## Ti2P (space group Pnma)
r²SCAN results
magnetic moment per atom: 0.00 μB/atom